First-principles data

1. formation of dmap* and SiH* from SiHOCH(CH2N(CH3)2)(CH3)* on the (111) surface of copper, dmap: 1-dimethylamino-2-propoxide: harmonic transition-state theory on RPBE//rev-vdW-DF2 base-10 logarithm of the forward reaction rate constant in s⁻¹ at 200 °C -2.6, base-10 logarithm of the forward reaction rate constant in s⁻¹ at 300 °C 0.1, base-10 logarithm of the forward reaction rate constant in s⁻¹ at 400 °C 1.9, base-10 logarithm of the per-site reverse rate constant in s⁻¹ at 300 °C and unit coverages 8.5
2. isolated neutral Cl–Ir diatomic system, lowest electronic state found, relative to the separated-atom limit: scalar-relativistic PBE0 (remark: not checked against measurements; lacks spin-orbit coupling, which matters here) pair potential V(r) at r = 1 Å 130.4 eV, pair potential V(r) at r = 1.1 Å 79.57 eV, pair potential V(r) at r = 1.2 Å 48.40 eV, pair potential V(r) at r = 1.3 Å 28.83 eV, pair potential V(r) at r = 1.4 Å 16.34 eV, pair potential V(r) at r = 1.5 Å 8.358 eV
3. Mo(110)-(2×1) with 0.5 ML of O in threefold hollow sites, C atom (in C2H8NSi; bonded to 3 H and N; one of 2 alike) of reacted SiH3(NMe2) (split into C2H8NSi (on Mo and O) and H (on Mo)), coverage 0.89 × 10¹⁴ cm⁻²: r²SCAN on r²SCAN+rVV10 geometries (remark: other products may be lower) Bader charge on C in the ground state 0.26 e, final-state Bader charge of C, including the core-hole charge -0.82 e, screening electrons gained by the adsorbate with the core hole (Bader count, which overstates charge transfer) 0.31
4. methylated amorphous SiO2 with 2.8 Si-CH3/nm² and 1.4 OH/nm² (model of SiOCH), dicarbonyl(cyclopentadienyl)cobalt adsorbed, cell footprint 1.45 nm², gas pressure set to 10 Pa: transition-state theory on rev-vdW-DF2//r²SCAN+rVV10 (remark: not checked against measurements; one patch of a glass that a learned potential made; the slab may have a lower form) log₁₀ of the equilibrium fractional surface coverage of the undissociated molecule at 250 °C, reactions excluded -8.4
5. uncovered (0001) face of ruthenium, C atom (in C3H7Cl2Si; bonded to 3 H and C) of reacted Si(nPr)Cl3 (split into C3H7Cl2Si (on Ru) and Cl (on Ru)), coverage 0.99 × 10¹⁴ cm⁻²: r²SCAN ΔSCF on r²SCAN+rVV10 geometries (remark: its lab check passed, but had no case like this; other products may be lower; the hole is probably overscreened in this small cell; a charge-transfer final state, so the main line may lie higher) C 1s core-level binding energy relative to E_F (calibrated against one experimental peak) 284.82 eV
6. SiFN(CH3)2 on the Si-terminated (111) surface of CoSi2: r²SCAN+rVV10//rev-vdW-DF2 (remark: the same calculation in rev-vdW-DF2 missed its lab check) formation energy with gas-phase CH4, NH3, SiH4, HF and H2 molecules as reference -0.92 eV
7. a free-standing (111) film of 5 cation layers cut from polar orthorhombic (Pca21) Hf0.5Zr0.5O2, polar axis c, Hf and Zr in alternate planes, with 1 × (O replaced by N on the positive face and O replaced by F on the negative face) per 45 Å² cell: r²SCAN on r²SCAN+rVV10 geometries (remark: not checked against measurements) surface energy per unit area (mean of both faces, relative to the crystal and free HF and NH3 and H2O at 0 K) 1.44 J/m^2, energy relative to the bulk monoclinic (P21/c) phase and free HF and NH3 and H2O at 0 K 461.1 meV per cation, E_rel of the parent crystal (reference: bulk monoclinic P21/c) 54.6 meV per cation, energy change from the bare film (per pair of charges put on the faces, taking up HF and NH3 and giving off H2O, negative if favorable) 0.120 eV, E_vac(P+ face) − E_vac(P− face) -0.26 eV
8. layered hexagonal phase of GaN with a boron cation fraction of 4.17%, constrained to stay flat, stress-free, Ga46B2N48 SQS supercell, one configuration: r²SCAN+rVV10 effective coordination of Ga atoms 3.4, average first-shell bond length of Ga 1.918 angstrom, effective coordination of B atoms 3.0, average first-shell bond length of B 1.521 angstrom, effective coordination of N atoms 3.1, average first-shell bond length of N 1.867 angstrom
9. amorphous In-Ga oxide (In:Ga = 1:2), O atom (bonded to 3 Ga; 2.86 Å from the defect) at interstitial H (charge +1; as a hydroxyl; nearest metals Ga at 2.5 Å, Ga at 2.5 Å, Ga at 2.7 Å, Ga at 3.3 Å and Ga at 3.5 Å): r2SCAN meta-GGA (remark: not checked against measurements; a learned potential made the glass; without the cell's charged background, about 0.2 eV higher per unit of positive charge; with the core hole its sign may differ) initial-state O 1s core-level binding energy shift relative to the O average in the defect-free film -0.26 eV, ΔE_B(O 1s, initial state) with respect to the same site in the defect-free cell 0.05 eV
10. MoN (space group Pnma), interstitial Al: PBEsol on r²SCAN geometries (remark: not checked against measurements; the perfect host can distort, which makes this less sure) solution energy of Al relative to bulk Al 6.52 eV
11. surface reaction C2H5(ads) + O(ads) → CH3CH(ads) + OH(ads) on W(110): rev-vdW-DF2 (remark: this method missed its lab check) E_a relative to separately adsorbed reactants 1.35 eV
12. gaseous Ga(tBu)3, name: tris(tert-butyl)gallium: ωB97X-D3(BJ) vibrational zero-point energy 9.945 eV
13. breaking of the Ge-O bond in a cluster model of GeO2, Ge(OH)3-OGeH3, by aqueous H2O2 along a pathway that preserves the latter's O-O bond, extra explicit waters: 3, etchant: 1 M, mechanism: associative: PBE0-D3(BJ)/SMD//B3LYP-D4 (remark: this method missed its lab check; the vibrations don't confirm a saddle) activation free energy from the separated reactants to the first transition state (Ge–O bond formation) at 25 °C 51.4 kJ mol⁻¹
14. H-passivated Si(100)-2×1 surface made up of H–Si–Si–H dimers, band of the wag of CH2 bonded to C and Si (mixed with the rock of CH3 bonded to C; one mode per cell) at the reacting site after the step Si-H* + Si(nPr)(OMe)3 → Si-Si(nPr)(OMe)2* + MeOH, 1.2 nm² per periodic cell: GGA-PBEsol (remark: not checked against measurements; the product may have lower forms) IR band intensity per simulation cell (electric field along the surface normal) 0.3 km/mol
15. InGaZnO4 in a low-density amorphous state at 4.75 g/cm³, O vacancy (charge +1; the missing O was bonded to 2 In and 1 Zn; nearest metals In at 2.1 Å, Zn at 2.5 Å, In at 2.5 Å, Ga at 3.1 Å and Ga at 3.6 Å): LAK on r²SCAN geometries (remark: not checked against measurements; a learned potential made the glass; this form is never the stable one in HSE06) rms EPR linewidth ΔB_rms (whole pattern, In, Ga and H hyperfine structure) 522.5 mT, residual In, Ga and H hyperfine-induced ESR width without the dominant nucleus (SD of the full spectrum about its centre) 23.6 mT, spin delocalization (participation ratio, fraction of the ~170-atom cell) 0.027
16. an isolated pair of neutral Li and Cs atoms, lowest electronic state found, spin-unrestricted: scalar-relativistic r²SCAN N_α − N_β at R = 0.1 Å 0.00, N_α − N_β at R = 0.125 Å 2, N_α − N_β at R = 0.15 Å 2, N_α − N_β at R = 0.2 Å 2, N_α − N_β at R = 0.25 Å 2, N_α − N_β at R = 0.3 Å 2
17. hydrolysis of the Si–C bond of Si(CH3)2(OH)-CH3 (a low-k organosilicate cluster model) in aqueous solution, 3 further explicit waters, in pure water, dissociative path: B3LYP-D4/C-PCM (remark: this method missed its lab check) Gibbs free energy at 25 °C of the upper point relative to the lower point (points taken from the ωB97M-V barrier) 196.6 kJ mol⁻¹
18. amorphous In-Zn oxide (In:Zn = 1:1), In atom (bonded to 5 O; to 6 O without the defect; 2.31 Å from the defect) at an O vacancy holding one H (charge -1; as H on metal; the missing O was bonded to 3 In and 1 Zn; nearest metals In at 1.7 Å, In at 2.3 Å, In at 2.5 Å, In at 2.5 Å and Zn at 3.5 Å): r2SCAN meta-GGA (remark: not checked against measurements; a learned potential made the glass; it may ionize in a larger cell; metals trap two of the electrons, and in HSE06 such forms are almost never as stable as charge +1; without the cell's charged background, about 0.2 eV higher per unit of positive charge; with the core hole its sign may differ) initial-state In 1s core-level binding energy shift relative to the In average in the defect-free film 0.38 eV, ΔE_B(In 1s, initial state) with respect to the same site in the defect-free cell 0.52 eV
19. Si0.5Ge0.5(100)-(2×1), with one H on each dimer atom, after adsorbing 0.8 O per nm², 1.23 nm² cell: r²SCAN+rVV10 (remark: a rebuilt layer, which a real surface needn't reach; from a provisional projection; one random arrangement of the alloy) mean O-Si ICOHP for added O bonded to 2 Si -8.07 eV, ⟨ICOBI⟩(O–Si), added O, CN_Si = 2 0.77
20. hydroxylated monoclinic ZrO2(-111), with 4.5 bridging OH per nm², tetrakis(dimethylamido)hafnium adsorbed, 1.33 nm² cell: transition-state theory on HSE06-D3(BJ)//r²SCAN+rVV10 (remark: not checked against measurements; includes a rearrangement of the surface) Arrhenius E_a for molecular desorption at 250 °C 3.03 eV, log10 of the rate constant for non-dissociative desorption in s⁻¹ at 150 °C -10.9, log10 of the rate constant for non-dissociative desorption in s⁻¹ at 250 °C -3.9, log10 of the rate constant for non-dissociative desorption in s⁻¹ at 350 °C 0.7, log10 of the rate constant for non-dissociative desorption in s⁻¹ at 450 °C 4.1
21. CH2CCH2(ads) → CH2C(ads) + CH2(ads) on IrSi(011) with Si termination, axes b < a < c: optB88-vdW//rev-vdW-DF2 (remark: the same calculation in rev-vdW-DF2 missed its lab check) E_a from the adsorbed reactant 0.97 eV, apparent activation energy relative to the gas-phase reactant -0.73 eV
22. clean m-HfO2(-111), intact adsorbed MeOH, coverage 0.76 × 10¹⁴ cm⁻²: r²SCAN on r²SCAN+rVV10 geometries vacuum-level shift upon adsorption (vs. the adsorbate-free surface) -0.37 eV
23. the gas-phase dissociative electron attachment e⁻ + SnMe2I → SnMe2⁻ + I: CCSD(T)//ωB97X-D3(BJ) (remark: not checked against measurements) 0 K thermochemical threshold energy 0.99 eV
24. θ-TaN(0001), with a full layer of NH in the places of the next N, HfCl4 adsorbed, in-plane cell area 0.89 nm²: transition-state theory on optB88-vdW//r²SCAN+rVV10 (remark: not checked against measurements; its electronic state is in doubt) Arrhenius E_a for molecular desorption at 250 °C 1.18 eV, log10 of the rate constant for non-dissociative desorption in s⁻¹ at 150 °C 3.6, log10 of the rate constant for non-dissociative desorption in s⁻¹ at 250 °C 6.3, log10 of the rate constant for non-dissociative desorption in s⁻¹ at 350 °C 8.1, log10 of the rate constant for non-dissociative desorption in s⁻¹ at 450 °C 9.3
25. solid Ti(C14H18)(Me)2 (C14H18 has SMILES CC1=C(C)C2=C(C)C(C)=C(C)C2=C1C), molecular crystal, space group P21/c, Z = 4 in the primitive cell: r²SCAN+rVV10//rev-vdW-DF2 (remark: the same calculation in rev-vdW-DF2 missed its lab check on differences between like compounds) static sublimation energy without vibrational contributions 110.9 kJ mol⁻¹, latent heat of sublimation at 298 K, estimated by subtracting 2RT from the static energy 105.9 kJ mol⁻¹
26. the gas-phase dissociation InMe2(NCO) → InMe(NCO) + CH3: CCSD(T)//ωB97X-D3(BJ) (remark: not checked against measurements) bond dissociation energy (BDE) at 0 K 2.69 eV
27. gas-phase dissociative electron attachment e⁻ + W(tBu)F5 → W(tBu)F4 + F⁻: ωB97M-V//ωB97X-D3(BJ) (remark: not checked against measurements) 0 K thermochemical threshold energy 0.81 eV
28. aqueous cleavage of the Si-N bond of Si(OH)3-NHSiH3 (a cluster model of silicon nitride) by HO2⁻ (keeping its O-O bond), extra explicit waters: 3, etchant: 1 M, mechanism: associative: PBE0-D3(BJ)/SMD//B3LYP-D4 (remark: this method missed its lab check) free energy of the pre-reaction complex with respect to the isolated reactants at 25 °C -18.1 kJ mol⁻¹, activation free energy from the separated reactants to the first transition state (Si–O bond formation) at 25 °C 32.7 kJ mol⁻¹, Gibbs free energy at 25 °C of adduct intermediate Int1 referenced to the infinitely separated reactants 12.3 kJ mol⁻¹, G_rel of the 2nd TS (H transfer, 25 °C, reference: reactants at infinite separation) 34.4 kJ mol⁻¹, Gibbs free energy of the second intermediate (adduct) relative to the separated reactants at 25 °C 25.4 kJ mol⁻¹, relative Gibbs energy of the third transition state (hydrogen transfer, 25 °C, separated reactants = 0) 27.5 kJ mol⁻¹
29. the aqueous cleavage of the Si-O bond of Si(CH3)(OH)2-OSiH3 (a cluster model of a low-k organosilicate) by water, 3 further explicit waters, in pure water, associative path: ωB97M-V/C-PCM//B3LYP-D4 (remark: this method missed its lab check) Gibbs free energy of activation ΔG‡ at 25 °C for the greatest climb from the reactants or any previously reached minimum 113.4 kJ mol⁻¹, log10 k (Eyring, per bond, k in s⁻¹, 25 °C, pure water) -7.1
30. pyridine(ads) on the bare (111) facet of Al, non-dissociative adsorption, θ = 0.91 nm⁻²: vdW-DF2 closest bonding distance of adsorbate N to surface Al 2.09 angstrom
31. H/Ge(111) at a coverage of one H on every top-layer Ge atom, etch step (*Ge)SiH2F + H(g) → *Ge• + SiH3F(g) (H• breaking the last Si-Ge back bond, from the Si side), A_cell = 1.25 nm²: HSE06-D3(BJ)//r²SCAN+rVV10 (remark: not checked against measurements) energy change on adsorption of the intact reactant (negative if bound) 0.01 eV, energy of the separated products relative to the separated reactants -1.03 eV, energy of the adsorbed products relative to the separated reactants -1.32 eV, desorption energy E_des of the volatile product 0.29 eV
32. rutile SnO2, Ga on the Sn site, charge state -1, free-carrier scattering neglected, defect concentration 1 × 10²⁰ cm⁻³: HSE06 (partly with r²SCAN force constants) + T-matrix and Boltzmann transport (remark: the same calculation in r2SCAN missed its lab check on dopants that give free carriers) average inverse relaxation time for phonon-defect scattering at 1.5 THz (mass term only) 0.13 ns⁻¹, average inverse relaxation time for phonon-defect scattering at 2 THz (mass term only) 0.45 ns⁻¹, average inverse relaxation time for phonon-defect scattering at 3 THz (mass term only) 3.0 ns⁻¹, average inverse relaxation time for phonon-defect scattering at 4 THz (mass term only) 17 ns⁻¹, average inverse relaxation time for phonon-defect scattering at 6 THz (mass term only) 31 ns⁻¹, average inverse relaxation time for phonon-defect scattering at 8 THz (mass term only) 22 ns⁻¹